With PBEsol+DMFT, we obtain for Sb replacing Te (Sb(Te)) (site 1 of 3) in trigonal ordered MoVS2.5Te1.5 (space group P3m1, #156) (1 in 9) a largest long-lived d-shell local moment in the paramagnetic state of 0.649 μB and a maximum instantaneous local moment of a d shell of 1.925 μB.
Calculations on a (11-20)-oriented rhombohedral NbO3Sr surface (space group R-3c, #167) (11.4 Å film) with r2SCAN yield a work function Φ of 2.6 eV.
With r2SCAN, we obtain for orthorhombic Cu3Ni5Ru (space group Imm2, #44) a volume of 11 A^3/atom.
Calculations on Cu substituting for Zn in La2Rh3Zn (space group R-3m) (1 in 4) with HSE06 yield a substitution energy E_sub of 0.8 eV.
Calculations on La substituting for V in A15 V3Ge (space group Pm-3n) (1 in 24) with vdW-DF3-opt1 yield a density of states within about 0.4 eV of the Fermi energy of 1.137 states/eV per atom.
With r2SCAN, we obtain for monoclinic IrSiTe (space group P21/c, #14) a hole conductivity effective mass (directional harmonic mean) of 0.358 m_e.
With MGGAC, we obtain for a neutral Zr monovacancy (V(Zr)) (next to 5 N and 1 O) in monoclinic N5O2Zr5 (space group C2/m, #12) (36-atom cell) (remark: doubtful: the average over energy may be far from the value at the Fermi level itself, and can even change the other way) a density of states within about 0.4 eV of the Fermi energy of 0.083 states/eV per atom.
With HSE06, we obtain for a (100) film of CaRuCuSi2 (about 8 Å thick) a calculated E_gap of 0.0 eV.
With PBEsol, we obtain for As replacing Nb (As(Nb)) in A15 Nb3Te (4.17% As) a density of states within about 0.4 eV of the Fermi energy of 0.551 states/eV per atom.
Calculations on a (11-20)-oriented rhombohedral CGaV2 surface (space group R-3m, #166) (8.7 Å film) with r2SCAN yield an average nearest-neighbor distance of 2.142 Å, a distance between the top and bottom atomic planes of the slab of 7.519 Å and a minimum interatomic distance of 1.919 Å.
Calculations on Pb replacing Sc (Pb(Sc)) (site 2 of 2) in rhombohedral GaN5Sc2Y2 (space group R3m, #160) (1 in 6) with r2SCAN yield a cell spin magnetic moment of 1 μB and a largest on-site spin moment of 0.192 μB.
Calculations on a (010)-oriented monoclinic ordered PbCdS1.5Te0.5 surface (space group Cm, #8) (10.2 Å film) with GAM (remark: doubtful: it includes the strain energy of another functional's geometry) yield a surface formation energy of 0.2 J/m^2.
Calculations on Sn replacing Bi (Sn(Bi)) in rhombohedral bismuth ferrite (BiFeO3) (space group R-3, #148) (1 in 8) with PBEsol yield a unit-cell parameter a of 5.187 Å, a c of 18.13 Å, a mean dopant-site bond length (CN = 3) of 2.083 Å and an atomic volume change ΔΩ/Ω_0 of -1.085 %.
Calculations on Pt replacing Si (Pt(Si)) in tetragonal Nb3Si2 (space group P4/mbm, #127) (1 in 12) with r2SCAN yield a density of states within about 0.4 eV of the Fermi energy of 0.468 states/eV per atom.
Calculations on a neutral native Ti interstitial (Ti(i)) in monoclinic CuO5Ti2 (space group C2/c, #15) (32-atom cell) with PBEsol yield a cell spin magnetic moment of 0.000 μB and a largest on-site spin moment of 0.000 μB.
Calculations on the (100) surface of Ba2SnBi2 (space group P4/mbm) (12.6 Å film) with LDA (remark: doubtful: it includes the strain energy of another functional's geometry) yield a surface formation energy of 0.6 J/m^2.
Calculations on monoclinic CSe5Y6 (space group C2/m, #12) with HSE06 (remark: doubtful: it includes the strain energy of another functional's geometry) yield an E_f of -1.8 eV atom⁻¹.
Calculations on Ge replacing Al (Ge(Al)) (site 2 of 3) in monoclinic Al6Cu6Ti (space group C2/m, #12) (1 in 12) with r²SCAN+rVV10+SOC yield a density of states within about 0.4 eV of the Fermi energy of 0.296 states/eV per atom.
With mTASK, we obtain for hexagonal CoMg2Sn (space group P63/mmc, #194) a density of states within about 0.4 eV of the Fermi energy of 0.606 states/eV per atom.
Calculations on Co replacing Ni (Co(Ni)) (11-fold site) in orthorhombic NiV (space group Pnma, #62) (1 in 16) with r²SCAN+rVV10 yield a density of states within about 0.4 eV of the Fermi energy of 0.941 states/eV per atom.
With r2SCAN, we obtain for the (100) surface of CaCoNiGe2 (space group I-4m2) (4.0 Å film) a surface formation energy of 1.3 J/m^2.
With PBEsol, we obtain for rhombohedral CdK4P2 (space group R-3m, #166) a C44 of 5.81 GPa, a Voigt-Reuss-Hill Poisson ratio ν_VRH of 0.288, a speed of sound (longitudinal, polycrystalline) of 3.624 km s⁻¹, a polycrystalline transverse sound velocity of 1.976 km s⁻¹ and a Debye characteristic temperature from elastic data of 200.4 K.
Calculations on Cs2LiIrBr6 (space group P-3m1) with HISS (remark: doubtful) yield a hole conductivity effective mass (directional harmonic mean) of 2.277 m_e.
Calculations on Mg replacing Mo (Mg(Mo)) in trigonal dimolybdenum carbide (Mo2C) (space group P-31m, #162) (1 in 18) with PBEsol yield a substitution energy E_sub of 0.6 eV.